Computed values

r²SCAN+rVV10 predicts that Nb_6 adsorbed on pristine CoSi2(111) with an outermost Si-Co-Si trilayer (most stable horizontal arrangement) (remark: the flat form isn't level) has a minimum intra-cluster Nb-Nb bond length of 2.59 Å, a shortest distance to a surface Si atom of 2.50 Å, a cluster net charge from Bader analysis of 3.49 e, a total Hirshfeld spin moment of the cluster of 2.7 μ_B and a cluster/support interaction energy with the isolated cluster kept at its adsorbed geometry (positive for attraction) of 26.79 eV.

r²SCAN+rVV10 predicts that a supported Nb_6 cluster on 1L HfS2 (1T polytype) (most stable 3D or vertical isomer) has a minimum intra-cluster Nb-Nb bond length of 2.31 Å, a shortest distance to a surface S atom of 2.36 Å, a cluster net charge from Bader analysis of 3.08 e, a total Hirshfeld spin moment of the cluster of 0.0 μ_B and a cluster/support interaction energy with the isolated cluster kept at its adsorbed geometry (positive for attraction) of 10.02 eV.

r²SCAN+rVV10 gives a 6-atom Nb cluster on Ta(110) (lowest flat-lying form) a minimum intra-cluster Nb-Nb bond length of 2.69 Å, a shortest distance to a surface Ta atom of 2.58 Å, a cluster net charge from Bader analysis of -0.44 e, a total Hirshfeld spin moment of the cluster of 0.5 μ_B and a cluster/support interaction energy with the isolated cluster kept at its adsorbed geometry (positive for attraction) of 24.28 eV.

r²SCAN+rVV10 gives Nb6 cluster on Ag(111) (most stable 3D or vertical isomer) a minimum intra-cluster Nb-Nb bond length of 2.42 Å, a shortest distance to a surface Ag atom of 2.68 Å, a cluster net charge from Bader analysis of 1.67 e, a total Hirshfeld spin moment of the cluster of 2.3 μ_B and a cluster/support interaction energy with the isolated cluster kept at its adsorbed geometry (positive for attraction) of 8.85 eV.